DFT results

Calculations on neutral antisite Au on the Ca sublattice (Au_{Ca}) in Al1 Au1 Ca1 (space group P31m, no. 157) (27-atom cell, from the pure elements) with vdW-DF3-opt1 (remark: doubtful: it includes the strain energy of another functional's geometry) yield a formation energy E_f of 1.50 eV.

With GGA-PBEsol, we obtain for Eu1 Rh1 Si3(100) (space group I4mm, no. 107) (6.2 Å film) a mean NN distance of 2.496 Å, a slab thickness between the outermost nuclei of 4.252 Å and a separation of the closest pair of atoms of 2.317 Å.

Calculations on a slab cut parallel to the (001) plane of F3 Ir2 O2 (about 11 Å thick (on the ordered crystal's own axes), with Cl for the outermost F) with HSE06 hybrid DFT (remark: doubtful) yield a computed band-gap energy of 0.85 eV.

Calculations on Mo4 Ta1 Ti1(010) (space group Cmmm, no. 65) (14.3 Å film) with HSE06 hybrid DFT yield a computed band-gap energy of 0.00 eV.

With HSEsol, we obtain for As1 K1 O6 Se1 (space group P312, no. 149) a computed widest band gap in the vicinity of the Fermi level of 4.687 eV and a computed occupied-unoccupied gap of 4.687 eV.

With HSE06 hybrid DFT, we obtain for Cu3 Ni2 Y2(100) (space group C2/m, no. 12) (8.8 Å film) a N(E) within ~0.2 eV of E_F of 0.391 states/eV per atom.

Calculations on substitutional Mg on the Ti site (Mg_{Ti}) (site 2 of 4) in Nb1 Ti9 Zn2 (space group P4/mmm, no. 123) (1 in 18) with SG4 yield a N(E) within ~0.4 eV of E_F of 1.319 states/eV per atom.

With GGA-PBEsol, we obtain for half-Heusler ScNiSb(110) (8.5 Å film) a surface energy γ of 1.59 J/m2.

With GGA-PBEsol, we obtain for Ca2 Cu1 La1(110) (space group P4mm, no. 99) (7.6 Å film) a WF of 2.88 eV.

With PET-OMat-S (machine-learned potential), we obtain for H3 Mg1 Ni2 (space group Cmce, no. 64) an E_form of -0.21 eV per atom.

With rigid-ion Morse (force field), we obtain for Ba3 O8 Sr3 Ti1 (space group C2/m, no. 12) a compression modulus of 65 GPa.

With MS-B86bl, we obtain for Ag3 Te2(001) (space group P-42_1m, no. 113) (15.4 Å film) a WF of 4.90 eV.

With r2SCAN meta-GGA, we obtain for Au3 Sb2 Sn1(100) (space group I4/mmm, no. 139) (6.0 Å film) a N(E) within ~0.2 eV of E_F of 0.532 states/eV per atom.

Calculations on a neutral La-site vacancy (V_{La}) (next to 2 O) in In2 La4 O1 (space group I4/mmm, no. 139) (35-atom cell) with r2SCAN meta-GGA yield a N(E) within ~0.4 eV of E_F of 0.783 states/eV per atom.

With r2SCAN meta-GGA, we obtain for a neutral As-site vacancy (V_{As}) (9-fold site) in As4 Ni3 Pd1 Ti1 Zr2 (space group P1, no. 1) (33-atom cell, from the pure elements) a formation energy E_f of 3.37 eV.

With HSE06 hybrid DFT, we obtain for a neutral Au-site vacancy (V_{Au}) (next to 3 Au, 4 Rh and 7 Zn) in Au3 Rh2 Zn4 (space group P-3m1, no. 164) (36-atom cell, from the pure elements) (remark: doubtful: it includes the strain energy of another functional's geometry) a formation energy E_f of 0.65 eV.